orthorhombic Sr2ZrTiO6 (strontium zirconium titanium oxide) (No. 38), at 2 gigapascals by PBE => calculated band-gap energy 2.71 eV
TbInAs (P-6m2) by PBEsol => magnetization M 1.91 μB per atom
trigonal HgZn3O4 (mercury zinc oxide) (No. 156) by HSE06 => calculated lowest direct band-gap energy E_dir 0.762 eV
nickel monoselenide, two-dimensional (2D) nanosheet by SevenNet-l3i5 (machine-learned potential) (remark: without LO-TO splitting) => top zone-centre optical mode 268 cm^-1
tetragonal YBiV2O8 (yttrium bismuth vanadium oxide) (No. 82) by RPBE => conduction-band effective mass 2.35 mₑ
monoclinic Y6ScInN8 (yttrium scandium indium nitride) (No. 12), +2.4% strain applied along the [001] axis by LDA => calculated lowest direct band-gap energy E_dir 0.593 eV
SiGe (P63/mmc) by r2SCAN => D(E) averaged from about 0.2 eV below to about 0.2 eV above EF 0.337 states/eV per atom, avg. Fermi velocity vF 11.78 10⁵ m/s
monoclinic Lu2Mn3Sb3O14 (No. 12) by PBE+U => largest atomic spin magnetic moment 4.670 μ_B
orthorhombic BaSrRu2O6 (barium strontium ruthenium oxide) (No. 44) by AM05 => D(E) averaged from about 0.2 eV below to about 0.2 eV above EF 0.568 states/eV per atom, spin polarisation near the Fermi level -6.14 %, largest atomic spin magnetic moment 1.063 μ_B
tetragonal lithium tetrathioantimonate (No. 121) by PBEsol => volume 21.4 Å3/atom
Li2AgCl3 (Immm), +2.4% biaxial strain in the (100) plane by PBEsol => total energy per atom referenced to zero strain 4.030 meV/atom, mean in-plane stress (negative in compression) 1.569 GPa
GeAsSe, two-dimensional (2D) nanosheet, uniaxial ΔL/L0 = -1% along the in-plane direction orthogonal to a shortest lattice vector by PBEsol => calculated band-gap energy 1.75 eV
hexagonal WMoS4 (tungsten molybdenum sulfide) (No. 187) by rev-vdW-DF2 => volume 17.9 Å3/atom
trigonal TiMo2NbS8 (titanium molybdenum niobium sulfide) (No. 156), biaxially strained by -1% in the (0001) plane by LDA => D(E) averaged from about 0.4 eV below to about 0.4 eV above EF 0.306 states/eV per atom
rhombohedral CuFe intermetallic (No. 166) by PBEsol => volume 11.2 Å3/atom
tetragonal V4RuNi2Ge8 (vanadium ruthenium nickel germanide) (No. 115) by PBE => lattice parameter a 3.674 Å, unit cell dimension c 16.56 Å
monoclinic NaOH (P21/m), +2.25% biaxial strain in the (010) plane by PW91 (remark: doubtful) => directionally averaged hole effective mass (harmonic mean) 1.383 mₑ
Ca3NP (Pm-3m) by PBEsol => bulk modulus B0 68 GPa
monoclinic Ru2CoNiSi8 (ruthenium cobalt nickel silicide) (No. 12), biaxially strained by -1% in the (001) plane by PBE => volume 14.0 Å3/atom
trigonal In2GaScSb4 (indium gallium scandium antimonide) (No. 156) by MACE-MPA-0+D3(BJ) (machine-learned potential) (remark: without LO-TO splitting) => top zone-centre optical mode 215 cm^-1
La3TaO7 (C2221), on the lattice of Y3TaO7 by PBEsol => ⟨dNN⟩ 2.090 Å, first-shell ⟨d⟩ at the La site 2.359 Å
Pb2HfZrO6 (I4/m) by PBE => directionally averaged hole effective mass (harmonic mean) 0.760 mₑ
cubic Li3Ag intermetallic (No. 225) by PBEsol => D(E) averaged from about 0.2 eV below to about 0.2 eV above EF 0.374 states/eV per atom, avg. Fermi velocity vF 7.494 10⁵ m/s, GH 8.25 GPa, polycrystalline Young's modulus (Hill) 22.55 GPa, C11 30.14 GPa, C12 27.54 GPa
tetragonal copper monoxide (No. 131) by r2SCAN => D(E) averaged from about 0.2 eV below to about 0.2 eV above EF 0.540 states/eV per atom, avg. Fermi velocity vF 3.056 10⁵ m/s
GeTaVS6, two-dimensional (2D) nanosheet by MACE-MPA-0 (machine-learned potential) => E_form -0.69 eV/atom
orthorhombic Ti2N2O (No. 36) by HSE06 => calculated band-gap energy 3.18 eV
GeSb2SeTe3, sheet by LDA (VWN) => calculated band-gap energy 0.52 eV
Lu2Zr2O7 pyrochlore by SevenNet-0 (machine-learned potential) => volume 13.0 Å3/atom
ScZnTlC2 (P-4m2) by r2SCAN (remark: doubtful) => D(E) averaged from about 0.2 eV below to about 0.2 eV above EF 0.171 states/eV per atom
tetragonal CdPbAs2 (cadmium lead arsenide) (No. 115) by PBE => E_form 0.02 eV/atom
monoclinic Pt2Pd2GeSi3 (No. 6) by PW91 => D(E) averaged from about 0.2 eV below to about 0.2 eV above EF 0.262 states/eV per atom
orthorhombic Ti2Pt2GeSi (No. 31), +1% strain applied along the [010] axis by r2SCAN => volume 15.3 Å3/atom